crystal; system; functional; remark; result
α-quartz SiO2(0001) with 9.7 geminal silanols per nm²; etch step (*O)2Si(OH)2 + HCl(g) → (*O)2SiCl(OH) + H2O(g) (HCl replacing OH), 1.44 nm² cell; RPBE//r2SCAN+rVV10; "r2SCAN+rVV10 missed its lab check on barriers; the saddle may be that of another motion"; "barrier height measured from the adsorbed state 1.30 eV; energy of the TS referenced to the separated reactants 1.28 eV; reverse barrier from the adsorbed products 1.03 eV"
Si(110):H with one Si–H bond per top-layer atom; reaction Si-H* + PH2(tBu) → Si-PH(tBu)* + H2 (PH2(tBu) = (tert-butyl)phosphine), in-plane cell area 1.25 nm²; HSE06-D3(BJ)//r2SCAN+rVV10; r2SCAN+rVV10 missed its lab check on barriers; "barrier height measured from the adsorbed state 1.91 eV; transition-state energy referenced to the reactants at infinite separation 1.53 eV"
otherwise hydrogen-terminated Ge(001) 2x1 surface; reaction AsH2C(CH3)3(g) → AsHC(CH3)3* + H* (dissociative adsorption) at the two atoms of one dimer (bare Ge and bare Ge), in-plane supercell area 2.56 nm²; RPBE//r2SCAN+rVV10; r2SCAN+rVV10 missed its lab check on barriers; "ΔE‡ (from the adsorbed state) 0.53 eV; apparent barrier referenced to separated reactants 0.33 eV; ΔE‡_rev 1.17 eV"
β-Si3N4(0001) with surface group densities of 6.0 nm⁻² for NH2 and 6.0 nm⁻² for NH; etch step (*N)2(*NH)SiBr + H2O(g) → (*N)2SiBr(OH)···*NH2 (H2O adding across the Si-N back bond (to *NH)), A_cell = 1.50 nm²; HSE06-D3(BJ)//r2SCAN+rVV10 with a ωB97M-V cluster correction; "r2SCAN+rVV10 missed its lab check on barriers; a lower path may exist"; "barrier height ΔE‡ above the adsorbed pre-reaction complex 2.19 eV; ΔE‡ measured from the separated reactants 1.72 eV"
clean Si(001)-2×1; "reaction SiH4(g) → SiH3* + H* (dissociative adsorption; SiH3 goes to the Ge atom and H to the Si atom) at the two atoms of one dimer (bare Si and bare Ge), 2.36 nm² cell"; r2SCAN+rVV10; this method missed its lab check on barriers; "ΔE‡ (from the adsorbed state) 0.38 eV; apparent barrier referenced to separated reactants -0.11 eV; ΔE‡_rev 1.86 eV; E_a,overall (largest energy increase from any state to a later one) 0.38 eV"
clean TiN(100); "reaction Mo(PhEt)2 → C16H19Mo* + H* (by C-H scission, with the H going to the surface's N; Mo(PhEt)2 = bis(ethylbenzene)molybdenum), in-plane cell area 1.16 nm²"; RPBE//r2SCAN+rVV10; "r2SCAN+rVV10 missed its lab check on barriers; crowded by its periodic images"; barrier height measured from the adsorbed state 1.38 eV
amorphous HfO2 with 6.7 OH/nm²; "reaction SiMe3(OMe) → SiMe3* + OMe* (with further changes of bonds; SiMe3(OMe) = methoxytrimethylsilane), in-plane cell area 1.19 nm²"; ωB97M-V//r2SCAN+rVV10; "r2SCAN+rVV10 missed its lab check on barriers; a lower path may exist; one patch of a glass that a learned potential made"; "barrier height measured from the adsorbed state 1.38 eV; transition-state energy referenced to the reactants at infinite separation -0.04 eV"
amorphous Al2O3 with 7.2 OH/nm²; "reaction C5H7O2* + H* → Hacac at a full inhibitor layer of acetylacetone (enol) (bound by Hacac + OH* → C5H7O2* + H2O; 3.6 per nm²), in-plane cell area 1.11 nm²"; ωB97M-V//r2SCAN+rVV10; "r2SCAN+rVV10 missed its lab check on layers' densities and losses; one patch of a glass that a learned potential made; the slab has a lower form"; "energy barrier to reaction 1.21 eV; reaction energy excluding product desorption 0.52 eV; energy change of reaction, with the gaseous product released from the surface 1.32 eV; desorption energy of the gaseous by-product 0.80 eV"